Within PET-OMAD-S (machine-learned potential), Sn2GeSi5 (Pmm2) (remark: without LO-TO splitting) is found to have a highest Γ-point phonon frequency of 462 1/cm.